First-principles data

When B4AlP3Sb2 [Imm2] is calculated with DFT (r2SCAN), the theoretical density is 4.299 g/cc, the average nearest-neighbor distance is 2.113 angstrom, the cell parameter a is 3.444 angstrom, the b-axis length is 3.543 angstrom, the lattice parameter c is 25.74 angstrom and the ⟨dNN⟩ (B site, 4-fold coordination) is 2.113 angstrom.
When calcium indium sulfide (CaIn2S4) [R3m] is calculated with r2SCAN+D3(BJ), the theoretical density is 3.726 g/cc, the average nearest-neighbor distance is 2.597 angstrom, the cell parameter a is 4.235 angstrom, the lattice parameter c is 34.26 angstrom and the ⟨dNN⟩ (Ca site, 4-fold coordination) is 2.645 angstrom. Measurements on CaIn2S4 (spinel, Fd-3m) find a density of 4.1 g/cm³.
When cubic TiC (-0.5% uniaxial strain along [110]) is calculated with DFT (r2SCAN), the theoretical density is 4.903 g/cc, the average nearest-neighbor distance is 2.162 angstrom, the minimum first-shell coordination distance d_min of C is 2.162 angstrom, the distance from C to its farthest first-shell neighbor is 2.169 angstrom and the mean transverse normal strain is 0.107 %. As measured, unstrained TiC (face-centred cubic, Fm-3m) has a density of 4.93 g/cm³ (298 K).
We ran DFT-PBEsol on CuAuAgSn2 intermetallic [P3m1] and found that its theoretical density is 10.12 g/cc, its average nearest-neighbor distance is 2.697 angstrom, its cell parameter a is 4.542 angstrom, its lattice parameter c is 5.563 angstrom and its ⟨dNN⟩ (Cu site, 11-fold coordination) is 2.888 angstrom.
When calcium nickel silicide (Ca2NiSi3) [P-62m] is calculated with DFT (r2SCAN), the theoretical density is 3.150 g/cc, the average nearest-neighbor distance is 2.588 angstrom, the cell parameter a is 10.41 angstrom, the lattice parameter c is 3.760 angstrom and the avg. 1NN shell distance (Ca site) is 3.396 angstrom.
We ran DFT (r2SCAN) on HfZrCu2Ga2 [P-3m1] and found that its theoretical density is 9.134 g/cc and its average nearest-neighbor distance is 2.571 angstrom.
When BaLi2PH [Cmcm] is calculated with DFT (r2SCAN), the theoretical density is 3.441 g/cc, the average nearest-neighbor distance is 2.296 angstrom, the cell parameter a is 4.284 angstrom, the b-axis length is 11.52 angstrom, the lattice parameter c is 7.168 angstrom and the ⟨dNN⟩ (Ba site, 4-fold coordination) is 2.897 angstrom.
When strontium zinc sulfide (Sr3ZnS4) [P4/mmm] is calculated with DFT-PBEsol, the theoretical density is 3.876 g/cc, the average nearest-neighbor distance is 2.715 angstrom, the cell parameter a is 4.142 angstrom, the lattice parameter c is 11.40 angstrom and the ⟨dNN⟩ (Zn site, 6-fold coordination) is 2.809 angstrom.
When hafnium zirconium titanium nitride (Hf6ZrTiN2) [P4/mmm] (P4/mmm order with 33% unlike pairs) is calculated with DFT (r2SCAN), the theoretical density is 11.48 g/cc and the average nearest-neighbor distance is 2.415 angstrom.
We ran DFT (r2SCAN) on PbGe8C [R3m] and found that its theoretical density is 5.968 g/cc, its average nearest-neighbor distance is 2.356 angstrom, its cell parameter a is 3.959 angstrom, its lattice parameter c is 49.21 angstrom and its ⟨dNN⟩ (Pb site, 4-fold coordination) is 2.641 angstrom.
We ran DFT (r2SCAN) on La4CoBi2 intermetallic [Cmmm] and found that its theoretical density is 7.922 g/cc, its average nearest-neighbor distance is 2.922 angstrom, its cell parameter a is 5.211 angstrom, its b-axis length is 17.07 angstrom, its lattice parameter c is 4.866 angstrom and its shortest interatomic distance involving Bi is 3.537 angstrom.
We ran DFT-PBEsol on Ba2IrCoCd4 [Amm2] and found that its theoretical density is 8.296 g/cc, its average nearest-neighbor distance is 2.799 angstrom, its cell parameter a is 8.037 angstrom, its b-axis length is 4.407 angstrom, its lattice parameter c is 11.03 angstrom and its ⟨dNN⟩ (Co site, 6-fold coordination) is 2.720 angstrom.
When HgMg2S2Te [Cm] is calculated with DFT-PBEsol, the theoretical density is 4.605 g/cc, the average nearest-neighbor distance is 2.515 angstrom, the cell parameter a is 13.99 angstrom, the b-axis length is 4.243 angstrom, the lattice parameter c is 5.905 angstrom and the angle β between the conventional lattice vectors a and c is 114.8 °.
We ran hybrid DFT (HSE06) on Al6SbAs5 [R3] and found that its theoretical density is 3.820 g/cc, its average nearest-neighbor distance is 2.475 angstrom, its cell parameter a is 7.034 angstrom, its lattice parameter c is 20.04 angstrom and its ⟨dNN⟩ (Sb site, 4-fold coordination) is 2.619 angstrom.
We ran DFT-PBEsol on hafnium cobalt palladium germanide (Hf2CoPd3Ge3) [Amm2] and found that its theoretical density is 11.28 g/cc, its average nearest-neighbor distance is 2.560 angstrom, its cell parameter a is 3.928 angstrom, its b-axis length is 10.64 angstrom, its lattice parameter c is 6.714 angstrom and its ⟨dNN⟩ (Hf site, 11-fold coordination) is 2.910 angstrom.
We ran DFT (r2SCAN) on Hf5Mo2 [I4/mmm] and found that its theoretical density is 12.70 g/cc, its average nearest-neighbor distance is 2.942 angstrom, its cell parameter a is 3.203 angstrom, its lattice parameter c is 27.64 angstrom and its avg. 1NN shell distance (Hf site) is 3.203 angstrom.
When C12H14N2O2Te4 [P2_1/c] is calculated with HSE06+D3, the theoretical density is 2.668 g/cc, the average nearest-neighbor distance is 1.264 angstrom, the cell parameter a is 13.46 angstrom, the b-axis length is 9.158 angstrom, the lattice parameter c is 7.406 angstrom and the angle β between the conventional lattice vectors a and c is 96.53 °.
We ran DFT (r2SCAN) on TaCu2 intermetallic [Fd-3m] (-0.8% biaxial strain in the (110) plane) and found that its theoretical density is 12.70 g/cc, its average nearest-neighbor distance is 2.552 angstrom, its minimum first-shell coordination distance d_min of Cu is 2.409 angstrom, its distance from Cu to its farthest first-shell neighbor is 2.452 angstrom and its strain perpendicular to the (110) plane is 0.975 %.
We ran DFT (r2SCAN) on CsPo [P63/mmc] and found that its theoretical density is 5.027 g/cc, its average nearest-neighbor distance is 3.642 angstrom, its cell parameter a is 6.288 angstrom, its lattice parameter c is 6.595 angstrom and its shortest interatomic distance involving Cs is 3.987 angstrom.
When In4SbAs3Si4S4 [R3m] is calculated with DFT (r2SCAN), the theoretical density is 4.339 g/cc, the average nearest-neighbor distance is 2.503 angstrom, the cell parameter a is 8.910 angstrom, the lattice parameter c is 17.47 angstrom and the ⟨dNN⟩ (Si site, 4-fold coordination) is 2.550 angstrom.
When LaCo12 intermetallic [I4/mmm] is calculated with DFT (r2SCAN), the theoretical density is 8.660 g/cc, the average nearest-neighbor distance is 2.387 angstrom, the cell parameter a is 8.382 angstrom, the lattice parameter c is 4.618 angstrom and the avg. 1NN shell distance (Co site) is 2.532 angstrom.
We ran r2SCAN+rVV10 on Ga2Cr2SeS5 [Cm] (spins alternating (001) planes) and found that its theoretical density is 4.056 g/cc and its average nearest-neighbor distance is 2.313 angstrom.
When AuCuIn2Bi4 [P3m1] is calculated with DFT (r2SCAN), the theoretical density is 10.01 g/cc, the average nearest-neighbor distance is 2.926 angstrom, the cell parameter a is 4.528 angstrom, the lattice parameter c is 12.39 angstrom and the avg. 1NN shell distance (Bi site) is 3.024 angstrom.
We ran DFT (r2SCAN) on TaMn2Ga intermetallic [Fm-3m] and found that its theoretical density is 10.29 g/cc, its average nearest-neighbor distance is 2.663 angstrom, its cell parameter a is 6.151 angstrom and its ⟨dNN⟩ (Ta site, 8-fold coordination) is 2.663 angstrom.
We ran r2SCAN+D3(BJ) on As4TeO7 [P-1] and found that its theoretical density is 4.217 g/cc, its average nearest-neighbor distance is 1.788 angstrom, its cell parameter a is 6.834 angstrom, its b-axis length is 7.425 angstrom, its lattice parameter c is 8.817 angstrom and its avg. 1NN shell distance (Te site) is 2.398 angstrom.
When In2Cu2Au2TiHf [I-4] is calculated with DFT (r2SCAN), the theoretical density is 11.50 g/cc, the average nearest-neighbor distance is 2.808 angstrom, the cell parameter a is 6.153 angstrom, the lattice parameter c is 14.91 angstrom and the ⟨dNN⟩ (Au site, 11-fold coordination) is 2.909 angstrom.
We ran DFT (r2SCAN) on Cr6IrRh intermetallic [Pm-3] (+1% biaxial strain in the (001) plane) and found that its theoretical density is 10.26 g/cc, its average nearest-neighbor distance is 2.354 angstrom, its minimum first-shell coordination distance d_min of Ir is 2.566 angstrom, its distance from Ir to its farthest first-shell neighbor is 2.587 angstrom and its strain perpendicular to the (001) plane is -0.803 %.
When TaTi2S2Se4 [P3m1] is calculated with r2SCAN+D3(BJ), the theoretical density is 5.567 g/cc, the average nearest-neighbor distance is 2.530 angstrom, the cell parameter a is 3.416 angstrom, the lattice parameter c is 19.38 angstrom and the ⟨dNN⟩ (Ta site, 6-fold coordination) is 2.492 angstrom.
When As2S3 [P2_1/m] is calculated with r2SCAN+D3(BJ), the theoretical density is 3.707 g/cc, the average nearest-neighbor distance is 2.327 angstrom, the cell parameter a is 7.626 angstrom, the b-axis length is 3.606 angstrom, the lattice parameter c is 8.015 angstrom and the angle β between the conventional lattice vectors a and c is 90.06 °. As measured, As2S3 (monoclinic, P21/c) has a density of 3.43 g/cm³.
We ran DFT (r2SCAN) on strontium ruthenium selenide (Sr3RuSe6) [R-3c] and found that its theoretical density is 5.449 g/cc, its average nearest-neighbor distance is 2.681 angstrom, its cell parameter a is 12.17 angstrom, its lattice parameter c is 11.94 angstrom and its avg. 1NN shell distance (Se site) is 2.524 angstrom.
When magnesium zirconium vanadium nitride (Mg2ZrVN4) [P2/m] is calculated with DFT (r2SCAN), the theoretical density is 4.976 g/cc, the average nearest-neighbor distance is 2.128 angstrom, the cell parameter a is 5.304 angstrom, the b-axis length is 3.069 angstrom, the lattice parameter c is 5.354 angstrom and the angle β between the conventional lattice vectors a and c is 109.1 °.
When Mg2Pb6TeSSe6 [I4mm] is calculated with DFT (r2SCAN), the theoretical density is 7.131 g/cc, the average nearest-neighbor distance is 2.864 angstrom, the cell parameter a is 6.109 angstrom, the lattice parameter c is 24.03 angstrom and the ⟨dNN⟩ (Mg site, 6-fold coordination) is 2.951 angstrom.